First-principles data

α-cristobalite SiO2(101) with 4.9 single Si-OH groups per nm², reaction O-AlMe2* + H → O-AlMe* + CH4 (ligand's removal by a hydrogen atom; following O-H* + AlMe3 → O-AlMe2* + CH4; the grafted Al is bonded to one O and one OH of the surface), 1.63 nm² cell
functional: rev-vdW-DF2//r2SCAN+rVV10
remark: not checked against measurements
adsorption energy before reaction (negative if bound): -0.10 eV
reaction energy (from the separated reactants to the separated products): -1.12 eV
reaction energy (from the separated reactants to the adsorbed products, before desorption): -1.31 eV
desorption energy of the gaseous product: 0.19 eV

F-Si(110) surface with each top Si atom singly terminated, etch step (*Si)(*SiF)2SiF + MeOH(g) → (*Si)(*SiF)2Si(OCH3) + HF(g) (MeOH replacing F), 1.25 nm² cell
functional: RPBE//r2SCAN+rVV10
remark: not checked against measurements
adsorption energy before reaction (negative if bound): 0.07 eV
reaction energy (from the separated reactants to the separated products): 0.37 eV
reaction energy (from the separated reactants to the adsorbed products, before desorption): 1.01 eV
desorption energy of the gaseous product: -0.65 eV